DFT results

We ran DFT (LDA) on wurtzite zinc monoselenide and found that its calculated direct gap Eg,dir is 0.933 eV. Experimentally, it has a band gap of 2.8 eV (wurtzite, 0 K, direct).

We ran PET-OMat-S (machine-learned potential) on Ti5NbC3N3 (Cm, no. 8) (-2.4% uniaxial strain along [100]) and found that its average volume per atom is 10.0 A^3/atom.

When MgLi6Zn (P4/mmm) (on the lattice of MgAg6Zn) is calculated with LAK, the density of states within about 0.2 eV of the Fermi energy is 0.359 states/eV per atom.

When Re3Ir (I4/mmm, no. 139) (+1% biaxial strain in the (001) plane) is calculated with MS2, the density of states within about 0.2 eV of the Fermi energy is 0.762 states/eV per atom and the Fermi-surface average of vF is 5.584 10⁵ m/s.

When SnSi4Ge5 (I-4m2) is calculated with DFT-PBE (remark: doubtful: the gap is so narrow that the bands may be inverted), the conduction-band effective mass is 0.22 m0.

We ran DFT-PBEsol on 4H-carborundum (+2% biaxial strain in the (11-20) plane) and found that its lowest ω_opt(Γ) (< 0 if imaginary) is 186.5 cm⁻¹, its orientationally averaged electronic relative permittivity εr,∞ is 7.319 and its static refractive index n(0) averaged over directions is 2.705. Measurements on unstrained SiC (4H, P63mc) find an electronic permittivity of 6.78 (along c) and a refractive index of 2.6.

We ran SevenNet-0 (machine-learned potential) on ordered InSe0.5S0.5 (Pmn2_1, no. 31) and found that its average volume per atom is 26.9 A^3/atom.

When ordered Ge0.1Si0.9 (I-4m2, no. 119) (+1.6% uniaxial strain along [100], other dimensions held) is calculated with DFT-PBEsol, the mean nearest-neighbour distance is 2.367 Å, the min. Ge–1NN distance is 2.394 Å and the longest Ge bond length in the first coordination shell is 2.405 Å.